Q: What does DFT-HSE06 give for the iron–aluminum complex (FeGa–AlGa) in GaN (net spin 5 μB at charge 0 and 4 μB at charge -1) (remark: such values missed their lab check)?
A: The E_rel (q = 0, from the q = -1 geometry) is 0.56 eV, the Huang–Rhys factor for lattice relaxation after the charge-state change -1 → 0, evaluated in charge state 0 is 7.8, the ħΩ (charge 0, 0/-1 configuration coordinate) is 67 meV, the E_rel (q = -1, from the q = 0 geometry) is 0.54 eV, the Huang–Rhys factor for lattice relaxation after the charge-state change 0 → -1, evaluated in charge state -1 is 7.9 and the ħΩ (charge -1, 0/-1 configuration coordinate) is 63 meV.

Task: estimate the ωB97M-V//ωB97X-D3(BJ) result for gaseous YCpH (name: (cyclopentadienyl)hydridoyttrium) (remark: not checked against measurements).
Answer: electron affinity (adiabatic) 0.63 eV

Q: What does B2GP-PLYP-D3(BJ)//ωB97X-D3(BJ) give for the gas-phase dissociative ionization e⁻ + CoCp(chd) → Co(chd)⁺ + Cp + 2 e⁻ (chd: 1,3-cyclohexadiene) (remark: not checked against measurements)?
A: The thermodynamic threshold energy at 0 K is 11.08 eV.

Q: What does DFT-r2SCAN give for N-vacancy defect near the interface between Al2O3 and Al0.25Ga0.75N(0001) (0.9 Å into the Al0.25Ga0.75N from interface 2, the N face, (000-1), of Al0.25Ga0.75N against Al2O3, at a site bonded to 1 Al + 3 Ga, Fermi level at the VBM of Al0.25Ga0.75N, against N2 molecules) (remark: one site in one model; the defect moves or rebonds away from this site; includes a wider rearrangement of the stack; not converged with the cell's size; not checked against measurements)?
A: The defect formation energy in charge state +3 is -0.44 eV.

Task: estimate the LDA on rescaled PBEsol geometries result for the cobalt impurity atom on the (0001) facet of hexagonal Ru (#194) (unreconstructed, with the A step (close-packed, with a square microfacet), on the vicinal (01-19) surface with terraces 10.5 Å wide on average, between A and B steps in turn, one Co per 8.1 Å of step, with Co in place of a top-layer Ru atom in the terrace's middle).
Answer: atomic magnetic moment of cobalt 0.6 μ_B

Task: estimate the TASK on r2SCAN geometries result for Si3Ge (P-4m2) with Bi on 3.12% of the Ge sites (3.8×10²⁰ cm⁻³) (ordered alloy, periodic array of neutral dopants, at the undoped r2SCAN lattice, no spin-orbit coupling) (remark: not checked against measurements).
Answer: number of conduction electrons per impurity atom 1

Q: What does rev-vdW-DF2//r2SCAN+rVV10 give for the reaction Ti* + SiBr4(g) → [1 Si in Ti's place]* + TiBr4(g) at a top Ti atom (originally bonded to 5 O) on bare anatase TiO2(101) (1.55 nm² cell) (remark: not checked against measurements)?
A: The reaction energy for the conversion step is -0.32 eV.

Q: What does optB88-vdW//rev-vdW-DF2 give for AlHCl2 on Al/Cu-terminated θ-CuAl2(101) (remark: the same calculation in rev-vdW-DF2 missed its lab check on binding energies)?
A: The ΔG_ads (harmonic approximation, 200 °C, 10 Pa) is -0.15 eV, the ΔG_ads (harmonic approximation, 300 °C, 10 Pa) is 0.11 eV and the ΔG_ads (harmonic approximation, 400 °C, 10 Pa) is 0.36 eV.